First-principles data

FeNiPt2 in Cmmm; r2SCAN; average volume per atom 13.5 A^3/atom
Sr2InBiN in P4/mmm; r2SCAN+rVV10; DOS at the Fermi level (SOC included) 0.17 per eV per atom